crystal	symmetry	system	functional	remark	result
alpha-aluminium oxide	R-3c, #167	C(O)-F(O) associate, charge 0, spin 1/2, about C1 symmetry, nucleus: C with 4 Al at 1.90 to 1.97 Å, part of the defect and with the most spin	PBEsol on HSE06 geometries	-	isotropic ¹³C hyperfine coupling a 33.8 MHz; axial ¹³C hyperfine coupling b (A∥ = a + 2b) 61.7 MHz; net spin on the atom (in its Voronoi cell) 0.698 electrons
low-cristobalite SiO2 (101) facet terminated by single silanols at 4.9/nm²	-	surface O atom (bonded to Si, and to W of the adsorbate; 0.4 Å below the adsorbate-free surface's top heavy atom) beside the adsorbed product of the step O-WCl3(OH)* + H2O → O-WCl2(OH)2* + HCl (earlier: WCl5 binds at O-H and loses Cl as HCl, then H2O replaces the grafted group's Cl with OH, releasing HCl), adsorbed at a surface density of 0.61 × 10¹⁴ per cm²	r2SCAN on r2SCAN+rVV10 geometries	the product may have lower forms	Bader charge of O (ground state) -1.35 e; Bader charge of O (with the core hole, counting its charge) -0.82 e
amorphous In-Ga-O with In:Ga = 3:1	-	O atom (bonded to 4 In; to 5 In without the defect; 2.74 Å from the defect) at an O vacancy holding one H (charge +1; as H on metal; the missing O was bonded to 3 In and 1 Ga; nearest metals Ga at 1.8 Å, In at 2.2 Å, In at 2.3 Å, In at 2.8 Å and Ga at 3.4 Å)	LAK on r2SCAN geometries	such values missed their lab check; a learned potential made the glass	quadrupole coupling C_Q of ¹⁷O -1.83 MHz
overall reaction HfF4(g) + 8 SiH2I2(g) = HfSi2(s) + 4 SiI4(g) + 2 SiF2(g) + 8 H2(g)	-	-	RPBE//rev-vdW-DF2	this method missed its lab check, putting depositions too far uphill	electronic reaction energy 3.61 eV; reaction free energy with each gas at 1 bar (200 °C) 1.27 eV; reaction free energy with each gas at 1 bar (300 °C) 0.85 eV; reaction free energy with each gas at 1 bar (400 °C) 0.41 eV